First-principles data

low-density amorphous structure of InGaZnO4 at 5.24 grams per cubic centimetre, O atom (bonded to 1 In and 2 Ga; 3.07 Å from the defect) at interstitial H (charge -1; as H on metal; nearest metals In at 1.8 Å, In at 1.9 Å, Zn at 2.6 Å, Ga at 2.8 Å and In at 3.4 Å) by r²SCAN (remark: such values missed their lab check; a learned potential made the glass; usually not the lowest form at this charge; includes a lasting rearrangement of the glass; the sign means little, as η is near 1) => ¹⁷O quadrupolar coupling constant C_Q -4.95 MHz, quadrupolar asymmetry parameter η_Q 0.95